{"compound": "Ni(CH2CHCH2)Cp adsorbed on Si-terminated NiSi2(111) precovered with 5.2 CH2CHCH2 per nm²", "system": "1.15 nm² cell", "method": "rev-vdW-DF2", "remark": "this method missed its lab check on clean surfaces; the search may have missed a lower arrangement of the layer; it binds differently on the clean surface", "adsorption energy difference from the bare surface (positive if weaker) [eV]": 1.15}